Task: estimate the HISS result for Y3Pd2 in R-3.
Answer: density of states within about 0.4 eV of the Fermi energy 0.778 states/eV per atom

Q: What does HSE06 hybrid DFT give for tetragonal La4AgGa in P4/mcc?
A: The density of states within about 0.4 eV of the Fermi energy is 1.076 states/eV per atom.

Q: What does HISS give for a neutral Sc-on-Ga antisite in ScCoNiGa in F-43m (32-atom cell)?
A: The density of states within about 0.4 eV of the Fermi energy is 0.242 states/eV per atom, the spin polarisation of the electronic states near the Fermi level is 50.93 %, the total magnetization of the cell is 8.051 Bohr magnetons and the largest single-site spin moment (m_max) is 1.617 Bohr magnetons.

Task: estimate the r2SCAN meta-GGA result for hexagonal Ti3Fe3As2P in P-6.
Answer: density of states within about 0.4 eV of the Fermi energy 0.699 states/eV per atom and energy relative to the composition-weighted average of TiFeP and TiFeAs in their P-62m forms 1.957 meV atom⁻¹

Task: estimate the DFT (PBEsol) result for Mo substituting for Zr (site 1 of 4) in HfZr4TiN6 in P3m1 (1 in 16).
Answer: density of states within about 0.4 eV of the Fermi energy 0.346 states/eV per atom

Task: estimate the DFT-LDA result for neutral V_Au (site 1 of 3) in tetragonal Sr2Au4AgSn3 in P-4m2 (supercell size: 30 atoms).
Answer: density of states within about 0.4 eV of the Fermi energy 0.421 states/eV per atom

Task: estimate the optB88-vdW result for Sc_Ge in hexagonal Y5Ge3 in P63/mcm (8.33% Sc-doped).
Answer: density of states within about 0.4 eV of the Fermi energy 0.810 states/eV per atom

Q: What does HSE06 hybrid DFT give for hexagonal Sc2Fe3Si in P63/mmc?
A: The density of states within about 0.4 eV of the Fermi energy is 0.372 states/eV per atom, the spin polarisation of the electronic states near the Fermi level is -48.69 % and the largest single-site spin moment (m_max) is 2.762 Bohr magnetons.

Q: What does DFT (PBEsol) give for orthorhombic LaIrPd in Imma?
A: The density of states within about 0.4 eV of the Fermi energy is 0.665 states/eV per atom, the Hill-averaged shear modulus GH is 53.32 GPa, the polycrystalline Young's modulus (Hill) is 143.8 GPa, the νH is 0.348, the polycrystalline longitudinal sound velocity is 4.215 km/s and the transverse elastic wave velocity in the polycrystal is 2.033 km/s.

Task: estimate the MS-B86bl result for neutral H_i in trigonal TiPtSe3Te in P3m1 (supercell size: 24 atoms).
Answer: density of states within about 0.4 eV of the Fermi energy 0.459 states/eV per atom

Task: estimate the HSE12s result for neutral V_Pt (6-fold site) in hexagonal SrPt4B in P6/mmm (supercell size: 36 atoms).
Answer: density of states within about 0.4 eV of the Fermi energy 0.364 states/eV per atom

Task: estimate the HSE06 hybrid DFT result for tetragonal NiSe2 in I41/amd.
Answer: density of states within about 0.4 eV of the Fermi energy 0.241 states/eV per atom

Q: What does BEEF-vdW give for Zn substituting for Ga in Mg4Au3Ga in P4/mmm (1 in 4) (remark: doubtful)?
A: The density of states within about 0.4 eV of the Fermi energy is 0.264 states/eV per atom.

Task: estimate the EV93 result for neutral V_Sr (14-fold site) in tetragonal ordered Sr1.5Ca0.5Zn in P4/mmm (supercell size: 24 atoms).
Answer: density of states within about 0.4 eV of the Fermi energy 0.944 states/eV per atom

Q: What does r2SCAN meta-GGA give for neutral Se_i in orthorhombic Cu3AsSe4 in Pmn21 (supercell size: 32 atoms)?
A: The density of states within about 0.4 eV of the Fermi energy is 0.386 states/eV per atom.

Q: What does AM05 give for neutral V_Ti (site 1 of 3) in orthorhombic Ti5Ru6Al in Immm (supercell size: 24 atoms)?
A: The density of states within about 0.4 eV of the Fermi energy is 0.619 states/eV per atom.

Q: What does optB88-vdW give for hexagonal Zr4GaN2S in P-6m2?
A: The density of states within about 0.4 eV of the Fermi energy is 0.410 states/eV per atom.

Q: What does HSE06 hybrid DFT give for Ba4Ag2O in P21/m?
A: The density of states within about 0.4 eV of the Fermi energy is 0.560 states/eV per atom.

Task: estimate the r2SCAN meta-GGA result for Te_S in cubic Cu3AsS4 in P-43m (1 in every 16 substituted).
Answer: density of states within about 0.4 eV of the Fermi energy 0.371 states/eV per atom

Q: What does HSE06 hybrid DFT give for tetragonal Ba2CaRuO6 in I4/m (remark: not the ground state)?
A: The density of states within about 0.4 eV of the Fermi energy is 0.064 states/eV per atom, the spin polarisation of the electronic states near the Fermi level is 84.46 % and the largest single-site spin moment (m_max) is 1.162 Bohr magnetons.

Task: estimate the DFT (PBEsol) result for neutral V_Sc in tetragonal ScRh2NiB in P4/mmm (supercell size: 30 atoms).
Answer: density of states within about 0.4 eV of the Fermi energy 0.609 states/eV per atom

Q: What does DFT (PBEsol) give for tetragonal MgIn4Ga4 in I4/mmm?
A: The density of states within about 0.4 eV of the Fermi energy is 0.399 states/eV per atom.

Q: What does HSE06 hybrid DFT give for Bi_Ru in hexagonal Ru2B3 in P63/mmc (1 in every 16 substituted) (remark: doubtful: the cell isn't fully relaxed)?
A: The density of states within about 0.4 eV of the Fermi energy is 0.196 states/eV per atom.

Q: What does optB88-vdW give for B33 ZrAl?
A: The density of states within about 0.4 eV of the Fermi energy is 0.867 states/eV per atom.